formula, space group, functional, formation energy per atom [eV per atom]
orthorhombic Y2Se3 (yttrium selenide), Fddd, SOGGA11, -2.00